Simulation summary

We ran GGA-PBEsol on VRuPt2 (P4/mmm, no. 123) (on the lattice of VFePt2) and found that its lowest optical phonon at the zone centre (negative if imaginary) is 96.95 cm⁻¹.
We ran GGA-PBEsol on MgCdS2 (Pc) and found that its volume is 23 Å³/atom.
We ran LAK on ScZrPSe (R3m) and found that its energy of formation is -1.5 eV/atom.
When MgZn6Se7 (R3m, no. 160) is calculated with GGA-PBEsol, the energy of formation is -0.7 eV/atom.